{"compound": "bare TiN(100) versus amorphous Al2O3 with 7.2 OH per nm²", "system": "initial uptake of MoOCl4 after the inhibitor pyridine (100 Pa; a full layer wherever it stays), precursor at 10 Pa", "method": "transition-state theory on optB88-vdW//r²SCAN+rVV10 (no better than guessing on published processes)", "remark": "r2SCAN+rVV10 missed its lab check on sticking probabilities; first steps on ideal surfaces, not a film's selectivity; one patch of a glass that a learned potential made; the slab has a lower form; this approach missed its lab check on selectivity; uptake on TiN(100) may be too high", "log10 of the uptake rate on TiN(100) over that on Al2O3 at 250 °C": 0.0, "log10 of the uptake rate on TiN(100) over that on Al2O3 at 400 °C": 0.0}